crystal; case; functional; remark; result
Zr(NMe2)4 adsorbed on hydroxylated anatase TiO2(001), with 4.7 terminal OH per nm²; coverage 0.78 per nm², intact; rev-vdW-DF2//r²SCAN+rVV10; "not checked against measurements; the real surface's reconstruction is left out; at best metastable, as a reacted form is lower in r2SCAN+rVV10"; E_ad (negative values indicate attraction to the surface) -1.46 eV
AlClI2 on Al/Ni-terminated NiAl(110); -; optB88-vdW//rev-vdW-DF2; "the same calculation in rev-vdW-DF2 missed its lab check; a pose with a barely broken bond is lower; some starts fell apart, so it may be short-lived"; "adsorption energy, with more negative values meaning stronger binding -1.94 eV; ΔE_f [Al(s), HCl(g), HI(g), H2(g) reference] -5.00 eV"
N2O adsorbed on dried amorphous SiO2, with strained, exposed Si and 1.4 free OH per nm²; coverage 0.69 per nm², intact; ωB97M-V//r²SCAN+rVV10; "the same calculation in r2SCAN+rVV10 missed its lab check; one small patch, and a learned potential made the glass; the surface is metastable, as it has a lower form"; E_ad (negative values indicate attraction to the surface) -0.37 eV
pyridine adsorbed on amorphous HfO2 with 6.7 F per nm²; coverage 0.84 per nm², intact; RPA@PBEsol//r²SCAN+rVV10; "not checked against measurements; one small patch, and a learned potential made the glass; the surface is metastable, as it has a lower form"; E_ad (negative values indicate attraction to the surface) -1.54 eV
SiMe3(NMe2) adsorbed on β-Si3N4(0001) with 6.0 NH2 and 6.0 NH per nm²; coverage 0.67 per nm², intact; rev-vdW-DF2//r²SCAN+rVV10; not checked against measurements; E_ad (negative values indicate attraction to the surface) -0.50 eV
trimethyl(pyrrolidino)silane adsorbed on TiN(111), with a full layer of NH in the places of the next N; coverage 1.08 per nm², intact; rev-vdW-DF2; "not checked against measurements; an idealized termination"; E_ad (negative values indicate attraction to the surface) -0.68 eV
CH3Cl adsorbed on Si-terminated IrSi(011) (axes b < a < c); -; optB88-vdW//rev-vdW-DF2; the same calculation in rev-vdW-DF2 missed its lab check; "adsorption energy, with more negative values meaning stronger binding -0.49 eV; formation energy w.r.t. CH4(g) + HCl(g) + H2(g) 0.33 eV"
C2H6 on mono-Cl-terminated Si(100)-(2×1), both dimer atoms carrying one Cl each; coverage 0.85 per nm², intact; RPBE-D3//r²SCAN+rVV10; not checked against measurements; E_ad (negative values indicate attraction to the surface) -0.17 eV
CH2CCH2 adsorbate on the aluminum-terminated (001) face of θ-CuAl2; -; r²SCAN+rVV10//rev-vdW-DF2; the same calculation in rev-vdW-DF2 missed its lab check; "adsorption energy, with more negative values meaning stronger binding -2.43 eV; formation energy with CH4(g) and H2(g) as reference states 2.77 eV"
H2 on the bare AlN(10-10) surface; coverage 1.08 per nm², intact; HSE06-D3//r²SCAN+rVV10; "not checked against measurements; at best metastable, as a reacted form is lower in r2SCAN+rVV10"; E_ad (negative values indicate attraction to the surface) -0.32 eV
CH3CH2CH2CH3 adsorbed on Rh(211); -; rev-vdW-DF2; this method missed its lab check; "adsorption energy, with more negative values meaning stronger binding -0.65 eV; formation energy with CH4(g) and H2(g) as reference states 1.30 eV"
SiMe3(NHSiMe3) adsorbed on bare amorphous InGaZnO4; coverage 0.86 per nm², intact; RPBE-D3//r²SCAN+rVV10; "not checked against measurements; one small patch, and a learned potential made the glass; a bond of the surface opens"; E_ad (negative values indicate attraction to the surface) -2.11 eV
atomic O adsorbed on bare Al(111); coverage 0.91 per nm²; RPBE; the same calculation in r2SCAN+rVV10 missed its lab check; "E_ad (negative values indicate attraction to the surface) -6.95 eV; E(adsorbate/surface) − E(surface) − ½E(O2) -4.04 eV"
RuO4/Ru(0001) adsorption system; -; rev-vdW-DF2; "this method missed its lab check; some starts fell apart, so it may be short-lived"; "adsorption energy, with more negative values meaning stronger binding -4.70 eV; E_f [reference phases: Ru(s), H2O(g), H2(g)] 1.71 eV"
Ta(NMe2)5 adsorbed on bare monoclinic ZrO2(-111); coverage 0.75 per nm², intact; rev-vdW-DF2//r²SCAN+rVV10; "not checked against measurements; partly dissociated, with a bond stretched by over 18%"; E_ad (negative values indicate attraction to the surface) -1.82 eV
adsorbed CH4 on hydroxylated alpha-Al2O3(0001), 15.3 bridging OH/nm²; coverage 0.73 per nm², intact; HSE06-D3//r²SCAN+rVV10; not checked against measurements; E_ad (negative values indicate attraction to the surface) -0.19 eV